DFT results

formula & symmetry & case & method & density of states within about 0.2 eV of the Fermi level [states/eV per atom] \\
\hline
Zr2PdZn & - & (110) surface slab, thickness ≈ 10 Å, Pt substituted for the outermost Pd & PBE & 1.198 \\
ordered Hf0.5Zr0.5Si2(010) & Amm2 & t_film = 3.7 Å & PBE & 0.792 \\